| Crystal | Space group | Case | Method | Result |
|---|---|---|---|---|
| Tc<sub>2</sub>ScSiC | Cmcm | partner: GaN(10-10), face: (0 1 0) | r2SCAN+rVV10 | work of adhesion W<sub>ad</sub> on GaN(10−10) (r2SCAN+rVV10) 2.10 J m⁻² |
| BaGe | Cmcm | partner: GaN(10-10) | r2SCAN+rVV10 | work of adhesion W<sub>ad</sub> on GaN(10−10) (r2SCAN+rVV10) 1.47 J m⁻²; adhesion-to-cohesion ratio for contact with GaN(10−10) at the r²SCAN-rVV10 level 1.88; r2SCAN+rVV10 interface energy with GaN(10−10) 1.01 J m⁻² |
| LuTc2SiC | Cmcm | partner: GaN(10-10) | r2SCAN+rVV10 | work of adhesion W<sub>ad</sub> on GaN(10−10) (r2SCAN+rVV10) 2.48 J m⁻²; adhesion-to-cohesion ratio for contact with GaN(10−10) at the r²SCAN-rVV10 level 0.51 |